{"compound": "La2MnO4", "space_group": "Fmmm", "method": "SOGGA", "magnetic moment per atom [μ_B/atom]": 0.59}
{"compound": "iron thioindate", "space_group": "I-4, no. 82", "system": "-1.5% (110) biaxial strain", "method": "vdW-DF2", "magnetic moment per atom [μ_B/atom]": 0.57}
{"compound": "TiCoIrCu", "space_group": "P4222, no. 93", "method": "N12", "magnetic moment per atom [μ_B/atom]": 0.11}
{"compound": "Eu2Zn7Al", "space_group": "P-4m2, no. 115", "system": "uniaxial [110] strain of +2%, laterally clamped", "method": "HSE06", "magnetic moment per atom [μ_B/atom]": 1.46}
{"compound": "Mn2Fe3AlS8", "space_group": "R-3m, no. 166", "method": "HSE06", "magnetic moment per atom [μ_B/atom]": 0.36}
{"compound": "Mg3HfTi2Ag6", "space_group": "Cmmm", "system": "-2% uniaxial strain along [100]", "method": "HISS", "magnetic moment per atom [μ_B/atom]": 0.28}
{"compound": "GaCoF6", "space_group": "R-3, no. 148", "system": "under an applied pressure of 10 GPa", "method": "MS0", "magnetic moment per atom [μ_B/atom]": 0.50}
{"compound": "TaMoIr2Co4", "space_group": "Cmmm, no. 65", "system": "+0.75% uniaxial deformation along [001]", "method": "r²SCAN", "magnetic moment per atom [μ_B/atom]": 0.29}